DFT results

- regular O site near the interface between amorphous InGaZnO$_4$ and amorphous HfO$_2$ on top of it, 5.6 Å into the amorphous HfO2 from interface 2, total charge +1, reaction: O-H → H on another O, sought towards the channel's middle: HSE (remark: one path at one site in one model; not checked against measurements) E$_a$,fwd 1.16 eV, reverse activation energy 1.58 eV, E$_{FS}$ − E$_{IS}$ -0.43 eV
- the intermediate in the aqueous cleavage of the Ge-Ge bond of GeH(GeH3)2-GeH3 (a cluster model of germanium) by NH2O⁻, 3 further explicit waters, etchant at 1 mol/L, direct path with no adduct; at this point: with the bond broken and a new group on the center: B3LYP-D4/C-PCM d(Ge–Ge) for the bond to the leaving group 5.505 angstrom, Ge-O bond length (entering group) 1.869 angstrom, angle between the newly formed bond and the leaving-group bond 48 deg
- substrate-free Hf$_{0.5}$Zr$_{0.5}$O$_2$ film 8 cation layers thick, cut parallel to the (112) plane of the tetragonal P42/nmc crystal, 5 H$_2$O adsorbed on each side of the slab per 37 Å² cell, Hf and Zr on alternating planes, indexed to a 3.6 × 3.6 × 5.2 Å bulk cell: r2SCAN+rVV10 (remark: not checked against measurements; it may have no barrier to the lower form; some molecules are loosely bound and turn easily; sensitive to the arrangement of H; only metastable) effective coordination number CN_eff for cation plane 1, starting from the termination with the higher vacuum level 6.4, effective coordination number CN_eff for cation plane 2, starting from the termination with the higher vacuum level 6.1, effective coordination number CN_eff for cation plane 3, starting from the termination with the higher vacuum level 6.3, effective coordination number CN_eff for cation plane 4, starting from the termination with the higher vacuum level 6.3, effective coordination number CN_eff for cation plane 5, starting from the termination with the higher vacuum level 6.5, effective coordination number CN_eff for cation plane 6, starting from the termination with the higher vacuum level 6.2
- SiO$_2$/Si(110), Si atom (bonded to 3 O at 1.58 to 1.62 Å and 1 Cl at 2.01 Å; bonded to the added Cl; 4.2 Å into the amorphous SiO2 from the interface) at a Si dangling bond (backed by three O) with added Cl (charge 0; 4.6 Å into the amorphous SiO2 from the interface) in a stack: PBEsol ΔSCF on HSE06 geometries (remark: atoms' shifts narrowly missed their lab check; one small model of the interface; the frozen core made Si's shifts 12% too large in test molecules; includes this model's interface dipole) binding-energy shift of the Si 2p photoemission line from its mean position in the defect-free Si interior 3.39 eV, initial-state (IS) core-level shift ΔE$_{IS}$ of Si 2p, with the mean binding energy inside the defect-free silicon taken as zero 1.28 eV, ΔBE(Si 2p), final-state term, w.r.t. mean line inside defect-free Si 2.11 eV
- the gas-phase abstraction Rh(EtCp)(CO)2 + O → Rh(cyclo[C(CH2CH2)CHCHCHCH])(CO)2 + OH: r2SCAN-D4//ωB97X-D3(BJ) (remark: the same calculation in ωB97M-V missed its lab check on activation energies; the saddle lies below the separated products) H(TS) − H(separated reactants) at 298 K on the triplet (S = 1) surface -72.7 kJ/mol
- antipolar Pbca phase of Hf$_{0.75}$Zr$_{0.25}$O$_2$ with Gd substituted on 12.5% of the cation sites and 3.12% of the O sites vacant for charge compensation, fully relaxed Hf$_{21}$Zr$_7$Gd$_4$O$_{62}$ supercell, one special quasi-random structure: r²SCAN (remark: not checked against measurements) minimum pseudocubic lattice parameter 5.074 angstrom, pseudocubic lattice parameter b$_{pc}$, with a$_{pc}$ ≤ b$_{pc}$ ≤ c$_{pc}$ 5.140 angstrom, max(a$_{pc}$, b$_{pc}$, c$_{pc}$) 5.274 angstrom
- monoclinic O$_2$Zr, Pt$_{Zr}$ center, charge -3, spin 1/2, about C1 symmetry, nucleus: O with 2 Zr at 1.98 to 2.09 Å and 1 Pt at 2.02 Å, 2.02 Å from the atom with the most spin: DD-PBE0 on HSE06 geometries (remark: this charge is never the stable one) ¹⁷O A$_{iso}$ -22.2 MHz, ¹⁷O dipolar hyperfine coupling T (A∥ = a$_{iso}$ + 2T) -2.58 MHz, ¹⁷O quadrupole coupling constant -3.66 MHz, Voronoi spin population of the atom 0.018 electrons
- beta-Ga2O3 in C2/m, Fe on Ga's site next to S on O's site, charge +2, spin 5/2, on the O site with 3 Ga at a mean 1.91 Å and the Ga site with 6 O at a mean 2.00 Å, about C1 symmetry, nucleus: S with 1 O at 1.67 Å, 2 Ga at 2.25 to 2.37 Å and 1 Fe at 2.63 Å, part of the defect, 2.63 Å from the atom with the most spin: r2SCAN on HSE06 geometries ³³S NQCC -53.6 MHz, Voronoi spin population of the atom 0.068 electrons